First-principles data

With LAK on r2SCAN geometries, we obtain for a Zn atom (bonded to 4 O; 3.32 Å from the defect) at interstitial H (charge -1; as H on metal; nearest metals Zn at 1.7 Å, Zn at 1.7 Å, Zn at 2.6 Å, Zn at 2.8 Å and Zn at 3.3 Å) in InGaZnO4 in the amorphous phase (remark: such values missed their lab check; a learned potential made the glass; usually not the lowest form at this charge; includes a lasting rearrangement of the glass) a C_Q (e²qQ/h) of ⁶⁷Zn of 20.9 MHz.